First-principles data

| Formula | Symmetry | Method | Result |
|---|---|---|---|
| tetragonal Al2CuFePt2Ti2 | P-4m2 | r2SCAN | average Bader volume per Ti atom 9.3 Å3; average Bader volume per Fe atom 14.7 Å3; average Bader volume per Pt atom 25.9 Å3; average Bader volume per Cu atom 14.6 Å3; average Bader volume per Al atom 6.7 Å3 |
| tetragonal CuIrSn4 | I4/mcm | r2SCAN | Ir 5d PDOS at EF (states/eV/Ir atom) 0.32; Cu 3d PDOS at EF (states/eV/Cu atom) 0.029; Sn 5s PDOS at EF (states/eV/Sn atom) 0.077; Sn 5p PDOS at EF (states/eV/Sn atom) 0.12 |